{"formula": "β-Nb2N", "sg": "P-31m", "xc": "RPBE//rev-vdW-DF2", "remark": "not checked against measurements", "harmonic formation enthalpy at 298 K relative to solid Nb and gaseous N2 at 1 bar [eV/atom]": -0.812}